Calculated properties

- MoF5 on Si-terminated tetragonal MoSi2(112) with 19.4 preadsorbed Mo atoms per nm², lateral cell area: 1.24 nm²: rev-vdW-DF2 (remark: the surface itself rearranges; an adsorbed state may be short-lived; it may split as it lands) shortest bond from adsorbate Mo to surface Mo 2.31 Å, shortest bond from adsorbate F to surface Mo 2.04 Å, longest Mo-F bond length within the adsorbate 2.19 Å